First-principles data

crystal, symmetry, system, functional, magnetization integrated within the sphere around each topmost Cu atom [Bohr magnetons]
CuSeO4·5H2O, "P-1, #2", "(01-1) face, outermost layer H (out of SeH), subsurface OH (out of O2H), O (out of OH), H, H (out of OH), O (out of O2H), OH, Se (out of SeH) and H", r2SCAN+rVV10, 0.74